DFT results

crystal, symmetry, case, method, remark, result, experiment
Fe3Mn, "Pm-3m, No. 221", -, PET-OMat-S (machine-learned potential), -, frequency of the lowest Γ-point optical mode (negative values denote imaginary frequencies) 185.5 1/cm, -
CdSn4Te5, I4, -, SevenNet-l3i5 (machine-learned potential), without LO-TO splitting, highest phonon wavenumber at q = 0 (without LO–TO splitting) 106 1/cm, -
ordered ZrIn0.5Al0.5, "I-4m2, No. 119", -, mBEEF, -, cell volume per atom 21 Å3/atom, -
ordered PbSe0.5Te0.5, "Pmm2, No. 25", uniaxially strained by +0.8% along [010], HSE06, -, cell volume per atom 33 Å3/atom, -
zinc-blende magnesium selenide, "F-43m, No. 216", +1.6% biaxial strain parallel to (001), r²SCAN, -, strain energy 1.881 meV atom⁻¹; average in-plane stress (tensile positive) 0.714 GPa, -
ordered Na0.5Li0.5RbS, "C2, No. 5", -, HSE06, -, computed E_gap 2.9 eV, -
IrSn2, Fm-3m, -, PBEsol, -, computed E_gap 0.0 eV, "band gap 0 eV (a metal, no gap)"
Al2NiPtTi2, "P-6m2, No. 187", -, SevenNet-l3i5 (machine-learned potential), -, elastic tensor component C44 33.68 GPa; polycrystalline Poisson's ratio ν (Hill average) 0.392; polycrystalline longitudinal sound velocity 5.261 km/s; transverse elastic wave velocity in the polycrystal 2.218 km/s; θD from the mean sound velocity 303.7 K, -
LiGeNO, "Pmmn, No. 59", -, BLYP, -, CBM effective mass 0.24 m₀, -
CaHfGeO5, C2/c, +1% biaxial strain in the (001) plane, RS-DDH+SOC, -, computed E_gap 6.5 eV, -
IrYSi3, "I4mm, No. 107", -, rev-vdW-DF2, -, formation energy from the elements -0.7 eV per atom, -
BiSc6As2Se3, "C2/m, No. 12", -, AM05, -, D(E) averaged from about 0.4 eV below to about 0.4 eV above EF 0.445 states/eV per atom, -